DFT results

When BaCaAuAg in Amm2 is calculated with r²SCAN, the intrinsic resistivity at 300 K is 26.9 uOhm cm.
When Ni₂IrMgC in P4/mmm is calculated with PBEsol, the intrinsic resistivity at 300 K is 35.3 uOhm cm.
We ran r²SCAN on Ag₅ScSi in P4/mmm (using the ScPt₅Si cell parameters) and found that its intrinsic resistivity at 300 K is 12.0 uOhm cm.
When Sc4Ru3In in P4/mmm is calculated with r²SCAN, the intrinsic resistivity at 300 K is 14.4 uOhm cm.
When SnAu₂Ba₂As in P6̄m2 is calculated with r²SCAN, the intrinsic resistivity at 300 K is 111.0 uOhm cm.
We ran PBEsol on NiYAs in P6̄m2 and found that its intrinsic resistivity at 300 K is 25.8 uOhm cm.
We ran r²SCAN on Mo4Rh3Pt in Cmm2 and found that its intrinsic resistivity at 300 K is 13.1 uOhm cm.
We ran PBEsol on MoTiNb₂ in Cmm2 (using the Nb₂WMo cell parameters) and found that its intrinsic resistivity at 300 K is 34.1 uOhm cm.
When GaIn₂Te₃ in P3̄m1 (under biaxial strain of +2% in the (0001) plane, other dimensions fixed) is calculated with PBEsol, the intrinsic resistivity at 300 K is 31.2 uOhm cm.
When Mo₃TiTa₂ in P4/mmm is calculated with PBEsol, the intrinsic resistivity at 300 K is 11.7 uOhm cm.
We ran r²SCAN on W2NbAl in P42/mmc and found that its intrinsic resistivity at 300 K is 52.9 uOhm cm.
We ran PBEsol on Al₂AgAuTi₂ in P6̄m2 and found that its intrinsic resistivity at 300 K is 44.1 uOhm cm.
When ZnScY₂ in P4mm is calculated with PBEsol, the intrinsic resistivity at 300 K is 75.8 uOhm cm.
We ran r²SCAN on Nb2IrCo5 in Amm2 and found that its intrinsic resistivity at 300 K is 14.2 uOhm cm.
When SnPdBa in P6₃/mmc is calculated with PBEsol, the intrinsic resistivity at 300 K is 72.7 uOhm cm.
When ZnIr₃ in Cmmm is calculated with PBEsol, the intrinsic resistivity at 300 K is 14.4 uOhm cm.
We ran PBEsol on WTiC in Cm and found that its intrinsic resistivity at 300 K is 53.1 uOhm cm.
When VZr₂N in Immm is calculated with PBEsol, the intrinsic resistivity at 300 K is 46.6 uOhm cm.
When NbW₂Ta in C2/m is calculated with PBEsol, the intrinsic resistivity at 300 K is 5.6 uOhm cm.
Measurements on unstrained Al (fcc, Fm-3m) find a resistivity of 2.7 μΩ cm (bulk). We ran PBEsol on Al in Fm3̄m (under uniaxial strain of -3.6% in the [111] direction) (remark: doubtful: the cell may not be fully relaxed) and found that its intrinsic resistivity at 300 K is 2.2 uOhm cm.
We ran r²SCAN on NbTa₃CN₃ in Pm and found that its intrinsic resistivity at 300 K is 25.0 uOhm cm.
We ran PBEsol on PdRhHf₄ in P4/mmm and found that its intrinsic resistivity at 300 K is 26.0 uOhm cm.
Experimentally, unstrained NiSi (Pnma) has a resistivity of 14 μΩ cm. We ran r²SCAN on MnP-type NiSi (-3% [001] uniaxial strain, lateral dimensions fixed) and found that its intrinsic resistivity at 300 K is 8.5 uOhm cm.
When InIr₂Zr in P4/mmm is calculated with PBEsol, the intrinsic resistivity at 300 K is 9.6 uOhm cm.
We ran r²SCAN on Ir₂BaBP in I4mm and found that its intrinsic resistivity at 300 K is 33.7 uOhm cm.
When Zn₂PtBaSi in I4mm (using the BaPtZn₂Ge cell parameters) is calculated with PBEsol, the intrinsic resistivity at 300 K is 25.3 uOhm cm.
We ran PBEsol on HfPdCuSi2 in I-4m2 and found that its intrinsic resistivity at 300 K is 15.8 uOhm cm.
We ran r²SCAN on CuO in P4₂/mmc (under uniaxial strain of +2.4% in the [001] direction) and found that its intrinsic resistivity at 300 K is 34.7 uOhm cm.
When InPd₅Ge in P4/mmm is calculated with r²SCAN, the intrinsic resistivity at 300 K is 7.4 uOhm cm.
We ran PBEsol on Sn₂Rh in I4/mcm (using the CoSn₂ cell parameters) and found that its intrinsic resistivity at 300 K is 12.6 uOhm cm.
When Al₂PdAg in Fm3̄m is calculated with PBEsol, the intrinsic resistivity at 300 K is 7.6 uOhm cm.
When NiHf₄Ge in I422 is calculated with r²SCAN (remark: doubtful), the intrinsic resistivity at 300 K is 125.7 uOhm cm.